Relaxed structures from a DFT study of a Si vacancy near the interface of SiO2 on relaxed Si0.5Ge0.5(001)

They can include metastable forms and reference structures, such as a clean host or a free molecule. Learned potentials proposed many of the starting structures, and made any amorphous part.

A periodic cell (Ge47H4O72Si88, charge +1, net moment 1 μB), relaxed in r2SCAN:
211
Lattice="11.1006 0 0 0 11.1006 0 0.0499 0.6202 30.3851" pbc="T T T"
O 10.525 5.452 0.101
O 11.001 0.299 0.33
Ge 6.682 1.207 0.456
Ge 1.677 7.359 0.455
O 5.083 9.39 0.479
Si 4.705 4.885 0.666
Si 6.642 6.403 0.672
Si 9.896 10.247 0.723
Si 9.583 4.416 0.923
Si 1.045 1.227 1.013
Si 5.766 8.423 1.635
Ge 5.644 2.993 1.806
Si 2.85 5.801 1.861
Ge 0.065 8.586 1.881
Si 8.25 0.208 1.987
O 1.895 0.253 2.077
Ge 11.048 2.977 2.109
Si 8.217 5.709 2.27
Ge 4.197 7.295 3.179
Si 6.965 9.804 3.227
Si 1.343 10.151 3.175
Si 1.451 4.435 3.279
Ge 9.715 7.232 3.351
Ge 9.547 1.635 3.452
Ge 4.351 1.867 3.489
Si 6.894 4.282 3.536
Si 2.806 8.756 4.54
Ge 5.545 0.098 4.639
Ge 11.028 0.194 4.735
Si 2.751 3.098 4.745
Ge 0.023 5.775 4.693
Ge 5.461 5.795 4.709
Si 8.332 8.591 4.731
Si 8.279 3.011 4.887
Ge 1.434 7.277 5.994
Ge 1.394 1.614 6.087
Si 9.711 4.417 6.132
Ge 6.967 7.152 6.088
Si 9.652 9.94 6.145
Si 4.111 9.951 6.091
Ge 6.906 1.574 6.161
Si 4.101 4.455 6.152
Si 2.759 0.207 7.483
Si 8.293 0.173 7.531
Ge 5.5 3.036 7.513
Ge 11.108 3.038 7.499
Si 8.317 5.749 7.497
Si 2.719 5.827 7.469
Ge 5.54 8.585 7.466
Ge 11.098 8.586 7.49
Ge 4.097 1.61 8.902
Ge 9.682 1.608 8.877
Si 1.396 4.422 8.873
Si 6.964 4.378 8.886
Ge 4.124 7.175 8.868
Ge 9.673 7.157 8.886
Si 1.411 9.941 8.889
Si 6.931 9.931 8.897
Si 8.328 3.009 10.263
Si 2.752 3.051 10.261
Ge 5.527 5.741 10.254
Ge 11.066 5.721 10.281
Si 2.767 8.564 10.274
Si 8.286 8.566 10.258
Ge 5.538 11.302 10.292
Ge 11.099 11.295 10.286
Si 9.654 9.912 11.626
Ge 1.417 1.643 11.681
Ge 6.979 1.623 11.682
Si 9.669 4.344 11.675
Si 4.121 4.383 11.652
Ge 1.408 7.114 11.658
Ge 6.933 7.152 11.663
Si 4.136 9.917 11.658
Ge 5.568 3.084 13.047
Si 8.285 5.704 13.017
Ge 11.035 8.513 12.983
Si 2.804 11.297 13.023
Si 8.341 11.273 13.043
Ge 11.097 3.035 13.109
Si 2.746 5.68 13.073
Ge 5.504 8.542 13.081
Si 1.358 9.903 14.27
Ge 4.227 1.609 14.409
Ge 9.676 7.026 14.409
Si 7.001 9.877 14.406
Ge 9.68 1.592 14.467
Si 6.919 4.475 14.5
Ge 4.052 7.109 14.472
Si 1.425 4.348 14.557
Si 2.591 8.531 15.731
Si 8.298 3.053 15.791
Si 8.347 8.483 15.764
Ge 0.043 11.223 15.778
Ge 5.686 11.275 15.8
Si 2.787 2.881 15.881
Ge 11.125 5.761 15.964
Ge 5.503 5.853 15.96
Ge 3.731 10.265 16.85
Si 1.981 0.85 16.959
Si 10.159 9.4 16.956
Si 0.811 7.758 17.125
Si 7.124 1.578 17.154
Si 4.215 4.25 17.215
Ge 9.804 4.156 17.315
Si 6.937 7.331 17.289
H 10.8 3.075 17.756
O 8.355 0.906 18.038
O 7.665 6.217 18.214
H 3.935 9.88 18.31
Si 5.465 2.621 18.401
O 3.315 5.07 18.361
O 6.35 8.437 18.361
O 9.726 9.797 18.497
O 1.807 0.723 18.617
O 4.327 1.496 18.78
O 1.026 7.631 18.776
Si 8.791 5.437 19.068
Si 8.863 10.981 19.183
O 0.897 5.128 19.448
Si 2.895 1.502 19.537
O 2.27 2.97 19.592
Si 2.389 4.549 19.589
O 9.843 6.535 19.65
O 6.026 3.167 19.819
Si 0.347 6.601 19.834
Si 6.523 9.084 19.843
O 7.522 10.352 19.843
O 9.821 0.633 20.265
O 8.06 4.735 20.337
O 5.071 9.565 20.403
Si 6.624 4.215 20.876
O 7.098 7.998 20.92
O 3.153 0.96 21.018
O 2.976 4.956 21.027
O 5.557 5.422 21.027
O 3.813 7.394 21.208
O 0.744 6.905 21.366
Si 4.137 5.872 21.639
Si 4.292 8.87 21.655
Si 10.383 11.311 21.73
O 9.992 9.748 21.885
O 0.877 11.411 22.01
O 3.018 9.729 22.136
Si 2.473 11.258 22.234
O 6.813 3.426 22.261
Si 6.878 7.983 22.533
O 9.607 1.089 22.832
O 5.414 8.644 22.831
Si 0.511 6.705 22.951
O 7.015 6.47 23.081
O 4.094 5.691 23.25
O 7.988 8.85 23.306
Si 9.585 9.009 23.256
O 11.124 5.245 23.445
O 10.388 7.642 23.373
O 2.955 0.742 23.66
Si 6.471 3.03 23.784
O 1.879 7.023 23.758
O 5.017 2.354 23.919
O 9.659 3.325 24.125
Si 9.124 1.827 24.177
O 7.515 1.893 24.262
Si 3.135 6.258 24.435
O 10.016 9.866 24.518
Si 10.123 4.762 24.622
Si 7.251 5.865 24.57
Si 3.943 1.457 24.721
O 6.581 4.392 24.667
O 8.839 5.728 24.839
O 3.963 7.319 25.318
O 2.658 5.043 25.391
O 9.682 1.113 25.518
O 3.063 2.458 25.633
O 6.586 6.917 25.616
O 4.666 11.498 25.726
Si 10.274 10.745 25.803
O 10.889 4.633 26.045
O 0.774 10.785 26.051
Si 5.238 7.533 26.286
Si 3.153 3.873 26.387
O 5.318 9.108 26.627
O 4.644 4.207 26.919
Si 4.579 10.497 27
O 9.565 10.066 27.096
O 3.01 10.276 27.372
Si 1.529 10.891 27.475
Si 10.71 4.854 27.628
O 5.031 6.718 27.675
O 2.31 3.78 27.757
O 1.488 1.327 27.912
O 9.199 5.384 27.911
Si 5.193 5.161 28.094
O 0.622 6.03 28.137
O 6.727 4.69 28.288
O 5.279 11.084 28.362
O 11.018 3.478 28.475
Si 10.186 9.62 28.513
Si 1.387 2.766 28.598
O 0.662 10.047 28.558
O 10.182 8.036 28.783
Si 8.008 5.353 28.993
Si 0.194 7 29.369
O 4.413 5.013 29.513
H 7.408 2.39 29.6
O 7.501 6.796 29.602
O 9.334 10.348 29.684
Si 5.043 11.385 29.964
O 1.892 2.542 30.144
O 8.549 4.425 30.228
H 2.748 8.995 30.337

A periodic cell (Ge47H4O72Si88, charge +1, net moment 1 μB), relaxed in r2SCAN:
211
Lattice="11.1006 0 0 0 11.1006 0 0.0499 0.6202 30.3851" pbc="T T T"
O 1.868 2.054 0.031
H 2.663 8.424 -0.003
O 10.507 5.474 0.065
Ge 6.723 1.23 0.41
Ge 1.716 7.308 0.422
O 5.221 9.334 0.397
Si 6.649 6.389 0.648
Si 4.754 4.843 0.653
Si 9.571 4.439 0.901
Si 9.63 9.877 0.932
Si 2.657 0.982 1.055
Si 5.81 8.389 1.609
Ge 5.715 3.007 1.836
Si 2.88 5.754 1.828
O 1.672 10.996 1.794
Ge 0.06 8.391 1.918
Si 8.211 0.234 2.007
Ge 11.025 2.969 1.987
Si 8.198 5.699 2.258
Ge 4.006 1.747 2.984
Ge 4.217 7.259 3.14
Si 1.279 10.036 3.121
Si 1.42 4.408 3.208
Si 6.911 9.794 3.228
Ge 9.621 1.616 3.398
Ge 9.633 7.169 3.401
Si 6.933 4.246 3.491
Ge 5.386 0.176 4.443
Si 2.791 8.692 4.489
Si 2.76 3.048 4.587
Ge 11.049 0.159 4.69
Ge 0.007 5.724 4.674
Ge 5.473 5.747 4.666
Si 8.291 8.601 4.734
Si 8.295 2.971 4.848
Ge 6.839 1.511 6.021
Ge 1.417 1.614 6.005
Si 4.072 4.382 6.049
Ge 1.43 7.234 5.96
Si 4.096 9.953 5.991
Si 9.704 4.37 6.113
Ge 6.942 7.121 6.063
Si 9.653 9.93 6.114
Si 2.753 0.188 7.416
Ge 5.498 3.005 7.428
Si 2.725 5.771 7.406
Ge 5.515 8.587 7.404
Si 8.251 0.168 7.452
Ge 0.02 3 7.459
Si 8.31 5.725 7.465
Ge 11.095 8.561 7.452
Ge 4.097 1.589 8.841
Ge 9.656 1.584 8.819
Si 6.943 4.349 8.832
Si 1.398 4.394 8.834
Ge 4.105 7.154 8.805
Si 1.408 9.93 8.841
Si 6.92 9.915 8.844
Ge 9.667 7.136 8.851
Si 2.756 3.026 10.22
Si 8.318 2.995 10.219
Ge 5.517 5.729 10.205
Ge 11.068 5.701 10.245
Si 2.759 8.547 10.23
Si 8.277 8.552 10.217
Ge 5.531 11.286 10.248
Ge 11.083 11.279 10.238
Ge 1.41 1.624 11.642
Ge 6.973 1.608 11.647
Si 9.661 4.33 11.638
Si 4.115 4.371 11.616
Ge 1.402 7.104 11.627
Ge 6.923 7.138 11.627
Si 4.13 9.902 11.62
Si 9.646 9.897 11.591
Ge 5.566 3.076 13.018
Si 2.744 5.671 13.046
Si 8.282 5.696 12.988
Ge 11.028 8.503 12.96
Si 2.799 11.281 12.993
Si 8.336 11.26 13.016
Ge 11.093 3.023 13.075
Ge 5.5 8.534 13.055
Si 1.355 9.89 14.253
Ge 4.222 1.6 14.383
Ge 9.678 1.581 14.443
Ge 9.666 7.021 14.394
Si 6.995 9.872 14.391
Si 1.416 4.341 14.53
Si 6.917 4.469 14.477
Ge 4.047 7.102 14.453
Si 2.585 8.523 15.725
Si 8.3 3.048 15.771
Si 8.34 8.48 15.76
Ge 0.046 11.217 15.764
Ge 5.688 11.28 15.792
Si 2.781 2.876 15.854
Ge 5.506 5.855 15.946
Ge 11.122 5.759 15.95
Ge 3.732 10.26 16.839
Si 10.157 9.399 16.95
Si 1.984 0.851 16.952
Si 0.806 7.75 17.136
Si 7.131 1.589 17.155
Si 4.207 4.248 17.186
Ge 9.807 4.147 17.3
Si 6.938 7.328 17.304
H 10.806 3.067 17.738
O 8.367 0.93 18.047
O 7.67 6.198 18.207
O 3.318 5.078 18.337
H 3.941 9.873 18.299
Si 5.457 2.636 18.391
O 6.373 8.416 18.41
O 9.723 9.807 18.489
O 1.815 0.744 18.613
O 4.344 1.486 18.774
O 1.011 7.619 18.791
Si 8.79 5.413 19.065
Si 8.87 10.993 19.183
Si 2.914 1.508 19.534
O 0.913 5.119 19.461
O 2.314 2.984 19.604
Si 2.416 4.564 19.585
O 9.841 6.505 19.662
O 5.95 3.24 19.813
O 7.524 10.377 19.843
Si 0.343 6.582 19.854
Si 6.546 9.094 19.879
O 9.833 0.624 20.277
O 8.047 4.715 20.334
O 5.09 9.564 20.442
Si 6.595 4.251 20.879
O 3.167 0.967 21.019
O 3.01 4.996 21.012
O 7.157 8.059 20.988
O 5.582 5.5 21.068
O 3.814 7.434 21.315
O 0.722 6.87 21.398
Si 4.147 5.9 21.682
Si 4.324 8.909 21.722
Si 10.396 11.325 21.747
O 10.042 9.759 21.939
O 0.888 11.457 22.027
O 3.054 9.777 22.201
O 6.741 3.453 22.264
Si 2.485 11.301 22.256
Si 6.936 8.055 22.6
O 9.59 1.094 22.841
O 5.464 8.704 22.887
Si 0.507 6.689 22.99
O 7.079 6.539 23.143
O 4.08 5.655 23.288
Si 9.647 9.041 23.326
O 10.391 7.639 23.414
O 8.042 8.925 23.392
O 11.128 5.239 23.52
O 2.943 0.812 23.68
Si 6.43 3.085 23.8
O 1.881 7.007 23.79
O 4.962 2.454 24.005
O 9.606 3.34 24.13
Si 9.065 1.843 24.163
O 7.458 1.912 24.23
Si 3.132 6.238 24.476
Si 7.285 5.909 24.625
O 10.175 9.875 24.581
O 6.604 4.439 24.681
Si 10.12 4.741 24.685
Si 3.913 1.501 24.774
O 8.866 5.742 24.935
O 3.974 7.317 25.331
O 9.581 1.123 25.516
O 2.643 5.044 25.462
O 3.006 2.442 25.734
O 6.601 6.957 25.667
O 4.664 11.522 25.74
Si 10.291 10.825 25.845
O 10.889 4.515 26.105
O 0.761 11.035 26.177
Si 5.23 7.554 26.317
Si 3.134 3.872 26.464
O 5.283 9.13 26.678
O 4.653 4.194 26.917
Si 4.569 10.542 27.031
O 9.588 10.128 27.139
O 2.996 10.344 27.395
Si 1.549 11.004 27.587
Si 10.74 4.834 27.677
O 5.011 6.716 27.691
O 2.358 3.798 27.883
O 9.23 5.376 27.923
Si 5.206 5.156 28.083
O 0.625 6.07 28.099
O 1.545 1.369 28.222
O 6.751 4.708 28.239
O 5.254 11.16 28.383
Si 10.226 9.66 28.534
O 11.089 3.541 28.642
O 0.684 10.088 28.616
Si 1.463 2.844 28.832
O 10.184 8.083 28.802
Si 8.014 5.368 28.975
Si 0.195 7.016 29.347
O 4.447 4.968 29.503
H 7.57 2.329 29.596
O 7.512 6.817 29.571
O 9.396 10.425 29.729
Si 5.142 11.375 29.998
O 8.522 4.446 30.222
O 3.658 0.824 30.373

A periodic cell (Ge47H4O72Si88, charge +1, net moment 1 μB), relaxed in r2SCAN:
211
Lattice="11.1006 0 0 0 11.1006 0 0.0499 0.6202 30.3851" pbc="T T T"
O 10.539 5.451 0.114
O 11.02 0.291 0.333
Ge 6.762 1.198 0.432
Ge 1.692 7.355 0.455
O 5.055 9.387 0.473
Si 4.713 4.886 0.672
Si 6.652 6.404 0.684
Si 9.923 10.234 0.739
Si 9.593 4.42 0.936
Si 1.059 1.222 1.018
Si 5.751 8.412 1.651
Ge 5.656 2.987 1.794
Si 2.856 5.796 1.863
Ge 0.088 8.579 1.891
Si 8.278 0.199 2.002
O 1.909 0.254 2.085
Ge 11.057 2.973 2.11
Si 8.225 5.71 2.282
Ge 4.19 7.292 3.189
Si 6.969 9.802 3.228
Si 1.356 10.152 3.183
Si 1.457 4.433 3.282
Ge 9.725 7.235 3.358
Ge 9.56 1.635 3.461
Ge 4.38 1.881 3.498
Si 6.896 4.281 3.543
Ge 5.561 0.104 4.646
Si 2.813 8.761 4.551
Ge 11.039 0.195 4.742
Si 2.76 3.099 4.745
Ge 0.031 5.775 4.698
Ge 5.469 5.8 4.716
Si 8.338 8.593 4.735
Si 8.287 3.014 4.892
Ge 1.441 7.277 6
Ge 1.405 1.615 6.09
Si 9.719 4.419 6.137
Ge 6.976 7.155 6.094
Si 9.66 9.941 6.148
Si 4.123 9.957 6.096
Ge 6.92 1.575 6.168
Si 4.108 4.456 6.155
Si 2.768 0.209 7.488
Si 8.304 0.175 7.537
Ge 0.017 3.039 7.501
Ge 5.508 3.037 7.515
Si 2.727 5.828 7.474
Si 8.324 5.751 7.501
Ge 5.548 8.59 7.471
Ge 11.104 8.587 7.493
Ge 4.104 1.613 8.905
Ge 9.691 1.61 8.882
Si 1.402 4.424 8.876
Si 6.97 4.38 8.888
Ge 4.131 7.177 8.87
Ge 9.678 7.159 8.89
Si 1.417 9.942 8.89
Si 6.938 9.933 8.901
Si 8.334 3.011 10.265
Si 2.758 3.052 10.263
Ge 5.533 5.743 10.256
Ge 11.071 5.722 10.283
Si 2.772 8.566 10.276
Si 8.292 8.568 10.261
Ge 5.544 11.304 10.294
Ge 11.106 11.297 10.29
Si 9.66 9.914 11.627
Ge 1.422 1.645 11.684
Ge 6.985 1.625 11.683
Si 9.673 4.346 11.677
Si 4.125 4.386 11.654
Ge 1.412 7.117 11.658
Ge 6.938 7.154 11.666
Si 4.14 9.92 11.66
Ge 5.572 3.086 13.047
Si 8.289 5.706 13.019
Ge 11.038 8.514 12.984
Si 2.807 11.297 13.025
Si 8.345 11.275 13.044
Ge 11.1 3.037 13.11
Si 2.749 5.682 13.073
Ge 5.507 8.544 13.082
Si 1.36 9.903 14.271
Ge 4.23 1.611 14.408
Ge 9.68 7.029 14.41
Si 7.004 9.881 14.405
Ge 9.682 1.594 14.468
Si 6.921 4.476 14.5
Ge 4.053 7.112 14.472
Si 1.426 4.351 14.556
Si 2.592 8.532 15.734
Si 8.3 3.055 15.792
Si 8.348 8.486 15.762
Ge 0.042 11.223 15.778
Ge 5.688 11.277 15.799
Si 2.786 2.882 15.877
Ge 0.027 5.764 15.966
Ge 5.502 5.854 15.957
Ge 3.733 10.268 16.848
Si 1.981 0.851 16.954
Si 10.159 9.402 16.958
Si 0.812 7.76 17.131
Si 7.122 1.581 17.152
Si 4.211 4.252 17.21
Ge 9.805 4.158 17.315
Si 6.934 7.333 17.282
H 10.799 3.077 17.76
O 8.35 0.908 18.041
O 7.667 6.223 18.207
H 3.935 9.887 18.309
Si 5.461 2.626 18.395
O 3.311 5.07 18.358
O 6.34 8.436 18.355
O 9.723 9.799 18.498
O 1.805 0.72 18.612
O 4.325 1.499 18.776
O 1.027 7.633 18.782
Si 8.79 5.442 19.063
Si 8.854 10.98 19.183
O 0.892 5.128 19.446
Si 2.892 1.502 19.531
O 2.263 2.968 19.585
Si 2.384 4.548 19.585
O 9.841 6.54 19.649
O 6.016 3.181 19.811
Si 0.345 6.601 19.837
Si 6.514 9.08 19.837
O 7.512 10.348 19.839
O 9.805 0.631 20.272
O 8.053 4.745 20.331
O 5.061 9.56 20.401
Si 6.616 4.228 20.867
O 7.089 7.991 20.911
O 3.149 0.958 21.011
O 2.971 4.949 21.025
O 5.549 5.434 21.024
O 3.791 7.394 21.204
O 0.737 6.896 21.372
Si 4.125 5.873 21.636
Si 4.281 8.867 21.651
Si 10.374 11.305 21.733
O 9.992 9.742 21.892
O 0.868 11.412 21.998
O 3.013 9.732 22.138
O 6.808 3.436 22.249
Si 2.463 11.26 22.226
Si 6.87 7.974 22.524
O 9.601 1.078 22.842
O 5.403 8.628 22.825
Si 0.499 6.696 22.957
O 7.021 6.463 23.074
O 4.082 5.695 23.247
O 7.975 8.848 23.295
Si 9.572 9.001 23.258
O 10.371 7.631 23.374
O 11.116 5.236 23.452
O 2.933 0.754 23.652
Si 6.455 3.035 23.767
O 1.865 7.02 23.767
O 4.998 2.362 23.891
O 9.653 3.31 24.139
Si 9.101 1.819 24.179
O 7.492 1.892 24.243
Si 3.127 6.257 24.437
O 9.989 9.848 24.531
Si 10.118 4.749 24.632
Si 7.249 5.859 24.564
Si 3.933 1.465 24.702
O 6.567 4.391 24.659
O 8.833 5.714 24.846
O 3.958 7.319 25.317
O 2.658 5.043 25.397
O 9.621 1.096 25.529
O 3.071 2.462 25.634
O 6.584 6.915 25.604
O 4.663 11.494 25.689
Si 10.236 10.738 25.811
O 0.735 10.811 26.041
O 10.888 4.621 26.053
Si 5.238 7.529 26.277
Si 3.161 3.875 26.392
O 5.325 9.108 26.613
O 4.651 4.217 26.921
Si 4.547 10.485 26.951
O 9.549 10.052 27.112
O 2.981 10.239 27.287
Si 1.52 10.884 27.449
Si 10.718 4.837 27.638
O 5.04 6.726 27.673
O 2.322 3.772 27.763
O 1.523 1.313 27.914
O 9.209 5.372 27.923
Si 5.198 5.169 28.099
O 0.634 6.009 28.148
O 6.732 4.697 28.299
O 5.182 11.102 28.332
O 11.032 3.457 28.479
Si 10.198 9.603 28.517
O 0.67 10.034 28.538
Si 1.406 2.751 28.601
O 10.197 8.018 28.777
Si 8.015 5.36 29.003
Si 0.209 6.989 29.374
O 4.414 5.028 29.515
O 7.508 6.806 29.608
H 7.614 2.38 29.653
O 9.366 10.328 29.701
Si 5.918 10.955 29.775
O 1.916 2.523 30.146
O 8.552 4.439 30.242
H 2.767 8.987 30.338

A periodic cell (Ge47H4O72Si88), relaxed in r2SCAN:
211
Lattice="11.1006 0 0 0 11.1006 0 0.0499 0.6202 30.3851" pbc="T T T"
O 2.924 0.083 0.087
O 10.404 5.597 0.175
Si 1.38 0.707 0.339
Ge 6.424 1.079 0.506
Ge 1.758 7.31 0.536
O 4.801 9.334 0.672
Si 4.719 4.75 0.772
Si 6.625 6.336 0.775
Si 10.401 10.442 0.812
Si 9.601 4.366 0.871
O 1.406 1.796 1.546
Si 5.696 8.393 1.716
Si 8.371 0.192 1.889
Si 2.903 5.742 1.947
Ge 5.413 2.772 1.995
Ge 0.071 2.944 2.108
Ge 0.359 8.695 2.051
Si 8.244 5.585 2.333
Si 7.065 9.77 3.193
Ge 4.25 7.194 3.308
Ge 9.827 7.18 3.349
Ge 3.837 1.249 3.389
Ge 9.631 1.579 3.425
Si 1.52 4.384 3.368
Si 6.872 4.115 3.541
Si 1.773 10.158 3.498
Ge 5.595 11.142 4.634
Ge 0.069 5.713 4.75
Si 8.396 8.516 4.716
Ge 0.039 0.149 4.759
Si 2.777 2.927 4.763
Ge 5.529 5.665 4.77
Si 2.921 8.57 4.79
Si 8.345 2.934 4.897
Ge 6.965 1.463 6.146
Ge 1.49 7.137 6.122
Ge 7.029 7.08 6.103
Si 9.728 9.865 6.137
Ge 1.402 1.587 6.184
Si 4.134 4.297 6.156
Si 9.744 4.352 6.167
Si 4.264 9.868 6.184
Ge 5.58 2.94 7.52
Si 2.79 5.678 7.526
Si 8.368 5.695 7.53
Ge 0.053 8.524 7.528
Ge 5.641 8.497 7.546
Si 2.827 11.243 7.505
Si 8.361 11.199 7.533
Ge 0.023 2.989 7.577
Ge 4.157 1.549 8.926
Ge 9.706 1.537 8.918
Si 1.437 4.347 8.94
Si 7.008 4.312 8.905
Ge 4.181 7.083 8.895
Ge 9.719 7.107 8.922
Si 1.473 9.887 8.914
Si 7.019 9.867 8.94
Si 2.811 2.983 10.3
Si 8.368 2.955 10.297
Ge 5.58 5.671 10.289
Ge 11.113 5.678 10.32
Si 2.824 8.501 10.29
Si 8.354 8.515 10.31
Ge 0.053 11.242 10.312
Ge 5.599 11.245 10.31
Ge 1.462 1.594 11.711
Ge 7.016 1.581 11.713
Si 4.164 4.335 11.69
Si 9.709 4.301 11.707
Ge 1.454 7.077 11.683
Ge 6.98 7.098 11.688
Si 4.187 9.869 11.672
Si 9.71 9.875 11.667
Ge 11.094 8.483 13.013
Si 2.857 11.259 13.041
Ge 0.046 3.001 13.136
Ge 5.61 3.041 13.082
Si 2.783 5.643 13.098
Si 8.325 5.663 13.054
Ge 5.554 8.501 13.094
Si 8.386 11.246 13.074
Si 1.404 9.89 14.29
Ge 4.264 1.579 14.444
Ge 9.725 7.001 14.424
Si 7.037 9.848 14.421
Ge 9.716 1.579 14.499
Si 6.945 4.44 14.537
Ge 4.081 7.09 14.477
Si 1.466 4.319 14.591
Si 2.636 8.525 15.74
Si 8.329 3.031 15.836
Si 8.402 8.471 15.767
Ge 0.093 11.221 15.797
Ge 5.716 11.233 15.823
Si 2.838 2.866 15.924
Ge 0.061 5.742 15.987
Ge 5.509 5.834 15.972
Ge 3.752 10.257 16.885
Si 2.017 0.85 17.005
Si 10.196 9.413 16.974
Si 0.844 7.764 17.101
Si 7.125 1.55 17.17
Si 6.948 7.332 17.236
Si 4.218 4.273 17.285
Ge 9.813 4.176 17.36
H 10.797 3.108 17.857
O 8.328 0.897 18.112
O 7.63 6.234 18.215
O 6.351 8.492 18.252
H 3.938 9.88 18.345
Si 5.505 2.642 18.433
O 3.244 5.07 18.393
O 9.803 9.843 18.522
O 1.835 0.744 18.668
O 1.075 7.676 18.749
O 4.32 1.592 18.873
Si 8.791 5.514 19.071
Si 8.895 10.979 19.233
O 0.831 5.22 19.545
Si 2.877 1.568 19.6
Si 2.309 4.594 19.635
O 9.821 6.67 19.589
O 2.181 3.01 19.66
O 6.269 3.075 19.8
Si 0.319 6.733 19.829
Si 6.512 9.063 19.761
O 7.589 10.261 19.884
O 9.824 0.669 20.324
O 5.07 9.592 20.311
O 8.085 4.861 20.382
O 6.965 7.861 20.771
Si 6.685 4.204 20.864
O 5.462 5.259 20.922
O 3.155 1.042 21.089
O 2.881 5.029 21.07
O 3.912 7.388 21.189
O 0.648 7.226 21.329
Si 4.138 5.848 21.626
Si 4.325 8.9 21.584
Si 10.409 11.438 21.809
O 3.03 9.725 22.053
O 9.865 9.95 22.072
O 0.913 11.391 22.053
O 6.922 3.479 22.276
Si 2.512 11.251 22.264
Si 6.797 7.856 22.385
O 5.478 8.754 22.743
O 9.801 1.367 22.884
Si 0.524 6.96 22.917
O 6.66 6.371 22.988
O 8.097 8.395 23.091
O 10.924 5.529 23.196
O 4.11 5.677 23.236
Si 9.495 9.076 23.358
O 1.951 7.043 23.646
O 10.696 8.06 23.633
O 3.057 0.622 23.717
O 5.219 2.122 23.787
Si 6.541 3.037 23.776
Si 9.334 2.014 24.288
O 7.732 2.122 24.345
O 10.001 3.46 24.405
Si 3.162 6.304 24.396
Si 10.085 5.051 24.493
Si 7.035 5.863 24.486
O 8.633 5.738 24.561
Si 4.085 1.419 24.695
O 6.381 4.388 24.672
O 9.203 9.941 24.667
O 3.95 7.396 25.283
O 3.242 2.587 25.399
O 2.663 5.121 25.363
O 9.786 1.16 25.582
O 6.51 6.949 25.573
O 10.854 5.473 25.848
O 0.474 10.313 25.764
Si 9.989 10.683 25.828
O 4.777 11.602 25.856
Si 3.172 3.909 26.296
Si 5.193 7.581 26.304
O 5.285 9.151 26.707
O 2.867 10.231 26.871
O 1.233 1.325 27.007
O 4.585 4.237 26.987
Si 4.454 10.512 27.027
Si 1.392 10.818 27.003
O 9.445 10.187 27.268
Si 10.6 5.131 27.401
O 2.168 3.677 27.522
O 10.731 3.519 27.637
O 4.981 6.742 27.674
O 9.109 5.625 27.821
Si 0.986 2.656 27.892
Si 5.161 5.195 28.142
O 6.707 4.739 28.269
O 0.584 5.97 28.275
O 0.753 10.236 28.378
Si 10.31 9.742 28.563
O 4.714 11.02 28.562
O 10.337 8.152 28.789
Si 7.991 5.409 28.966
O 1.021 2.208 29.422
Si 0.215 7.028 29.46
H 6.996 2.328 29.597
O 4.414 5.029 29.568
O 7.452 6.788 29.674
O 9.703 10.51 29.828
O 8.636 4.403 30.089
Si 4.548 11.317 30.189
H 2.861 8.805 30.257
